amorphous InGaZnO4 of low density (5.53 g/cm³), In atom (bonded to 6 O; 3.68 Å from the defect) at an O vacancy holding two H (charge 0; as two H on metals; the missing O was bonded to 3 In and 1 Ga; nearest metals Ga at 1.9 Å, In at 2.3 Å, In at 2.4 Å, In at 2.8 Å and In at 3.6 Å) by LAK on r2SCAN geometries (remark: such values missed their lab check, which had only other elements; a learned potential made the glass; includes a lasting rearrangement of the glass) → ¹¹⁵In quadrupole coupling C_Q (eQV_zz/h) -202 MHz
amorphous In-Ga-Zn oxide (In:Ga:Zn = 2:1:2), In atom (bonded to 6 O; 3.55 Å from the defect) at an O vacancy holding two H (charge 0; as two H on metals; the missing O was bonded to 3 In and 1 Ga; nearest metals Ga at 1.9 Å, In at 2.3 Å, In at 2.6 Å, In at 2.6 Å and Ga at 3.3 Å) by HSE06 on r2SCAN geometries (remark: such values missed their lab check, which had only other elements; a learned potential made the glass) → ¹¹⁵In quadrupole coupling C_Q (eQV_zz/h) -87 MHz
amorphous mixed oxide of indium, gallium and zinc in the atomic proportions 3:1:1, In atom (neighbours O at 2.08, 2.08, 2.12 and 2.14 Å; H at 1.82 Å; nearest metal Zn at 3.28 Å; 1.82 Å from the defect) at an O vacancy holding one H (charge +1; as H on metal; the missing O was bonded to 3 In; nearest metals In at 2.1 Å, In at 2.1 Å, In at 2.1 Å, Ga at 3.5 Å and In at 3.8 Å) by HSE06 on r2SCAN geometries (remark: such values missed their lab check, which had only other elements; a learned potential made the glass) → ¹¹⁵In quadrupole coupling C_Q (eQV_zz/h) 349 MHz, electric field gradient asymmetry parameter 0.12
amorphous mixed oxide of indium, gallium and zinc in the atomic proportions 1:2:1, In atom (neighbours O at 2.06, 2.12, 2.18, 2.31 and 2.63 Å; H at 1.76 Å; nearest metal Ga at 3.12 Å; 1.76 Å from the defect) at an O vacancy holding two H (charge +2; as one H on metal and a hydroxyl; the missing O was bonded to 2 In, 1 Ga and 1 Zn; nearest metals Zn at 2.0 Å, Ga at 2.1 Å, In at 2.5 Å, In at 2.9 Å and Ga at 3.2 Å) by DFT (r2SCAN) (remark: such values missed their lab check, which had only other elements; a learned potential made the glass) → ¹¹⁵In quadrupole coupling C_Q (eQV_zz/h) -346 MHz, electric field gradient asymmetry parameter 0.48
amorphous In-Ga-Zn oxide (In:Ga:Zn = 4:1:1), In atom (neighbours O at 2.03, 2.06, 2.11, 2.18 and 2.28 Å; nearest metal Ga at 3.30 Å; 2.76 Å from the defect) at interstitial H (charge +1; as a hydroxyl; nearest metals In at 2.7 Å, Ga at 2.7 Å, In at 2.7 Å, In at 2.8 Å and In at 2.9 Å) by DFT (r2SCAN) (remark: such values missed their lab check, which had only other elements; a learned potential made the glass) → ¹¹⁵In quadrupole coupling C_Q (eQV_zz/h) 209 MHz, electric field gradient asymmetry parameter 0.67
amorphous mixed oxide of indium, gallium and zinc in the atomic proportions 3:1:2, In atom (bonded to 6 O at 2.13 to 2.28 Å), quenched structure 1, no defects by HSE06 on r2SCAN geometries (remark: such values missed their lab check, which had only other elements; a learned potential made the glass) → ¹¹⁵In quadrupole coupling C_Q (eQV_zz/h) 164 MHz
amorphous In2O3, In atom (bonded to 5 O; 2.34 Å from the defect) at an O vacancy (charge +2; the missing O was bonded to 4 In; nearest metals In at 2.2 Å, In at 2.3 Å, In at 2.3 Å, In at 2.7 Å and In at 3.6 Å) by LAK on r2SCAN geometries (remark: such values missed their lab check, which had only other elements; a learned potential made the glass; includes a lasting rearrangement of the glass) → ¹¹⁵In quadrupole coupling C_Q (eQV_zz/h) -375 MHz
amorphous In-Zn oxide (In:Zn = 1:2), In atom (bonded to 5 O at 2.03 to 2.35 Å), defect-free, quenched sample 2 by DFT (r2SCAN) (remark: such values missed their lab check, which had only other elements; a learned potential made the glass) → ¹¹⁵In quadrupole coupling C_Q (eQV_zz/h) 259 MHz, electric field gradient asymmetry parameter 0.47
amorphous mixed oxide of indium, gallium and zinc in the atomic proportions 10:1:1, In atom (bonded to 6 O at 2.08 to 2.30 Å), quenched structure 2, no defects by LAK on r2SCAN geometries (remark: such values missed their lab check, which had only other elements; a learned potential made the glass) → ¹¹⁵In quadrupole coupling C_Q (eQV_zz/h) -218 MHz
amorphous mixed oxide of indium, gallium and zinc in the atomic proportions 4:2:3, In atom (bonded to 6 O; 3.22 Å from the defect) at an O vacancy holding one H (charge +1; as H on metal; the missing O was bonded to 3 In; nearest metals In at 2.0 Å, In at 2.2 Å, In at 2.2 Å, Ga at 3.0 Å and Zn at 3.1 Å) by LAK on r2SCAN geometries (remark: such values missed their lab check, which had only other elements; a learned potential made the glass) → ¹¹⁵In quadrupole coupling C_Q (eQV_zz/h) -264 MHz
amorphous mixed oxide of indium, gallium and zinc in the atomic proportions 2:2:1, In atom (bonded to 5 O at 2.08 to 2.18 Å), quenched structure 4, no defects by DFT (r2SCAN) (remark: such values missed their lab check, which had only other elements; a learned potential made the glass) → ¹¹⁵In quadrupole coupling C_Q (eQV_zz/h) 228 MHz, electric field gradient asymmetry parameter 0.43
amorphous InZnO_x (In/Zn = 1/1), In atom (bonded to 4 O at 2.04 to 2.21 Å), quenched structure 1, no defects by HSE06 on r2SCAN geometries (remark: such values missed their lab check, which had only other elements; a learned potential made the glass) → ¹¹⁵In quadrupole coupling C_Q (eQV_zz/h) -327 MHz
amorphous mixed oxide of indium, gallium and zinc in the atomic proportions 2:1:1, In atom (bonded to 6 O at 2.10 to 2.29 Å), quenched structure 6, no defects by HSE06 on r2SCAN geometries (remark: such values missed their lab check, which had only other elements; a learned potential made the glass) → ¹¹⁵In quadrupole coupling C_Q (eQV_zz/h) 136 MHz
amorphous mixed oxide of indium, gallium and zinc in the atomic proportions 1:1:2, In atom (neighbours O at 2.09, 2.10, 2.12, 2.18 and 2.21 Å; nearest metal Zn at 3.20 Å; 3.52 Å from the defect) at an O vacancy (charge +2; the missing O was bonded to 1 In, 1 Ga and 2 Zn; nearest metals Zn at 2.4 Å, Zn at 2.4 Å, Ga at 2.6 Å, Zn at 3.3 Å and Ga at 3.4 Å) by HSE06 on r2SCAN geometries (remark: such values missed their lab check, which had only other elements; a learned potential made the glass; includes a lasting rearrangement of the glass) → ¹¹⁵In quadrupole coupling C_Q (eQV_zz/h) 191 MHz, electric field gradient asymmetry parameter 0.45
amorphous mixed oxide of indium, gallium and zinc in the atomic proportions 1:1:4, In atom (bonded to 5 O at 2.08 to 2.37 Å), quenched structure 4, no defects by r2SCAN with semicore states (remark: such values missed their lab check, which had only other elements; a learned potential made the glass) → ¹¹⁵In quadrupole coupling C_Q (eQV_zz/h) -256 MHz